First-principles data

Task: estimate the r2SCAN on HSE06 geometries result for a Ga-on-As antisite defect in ZB GaAs (charge -1, spin 1/2, about C3v symmetry, nucleus: As with 4 Ga at 2.45 to 2.46 Å, 4.1 Å from the atom with the most spin, mean of 3 alike) (remark: the isotropic part lacks core polarization; in a test radical the isotropic part was over 25% off the all-electron value).
Answer: Fermi contact hyperfine constant of ⁷⁵As 43.1 MHz and axial hyperfine interaction parameter b for ⁷⁵As (where A∥ = a + 2b) 16.6 MHz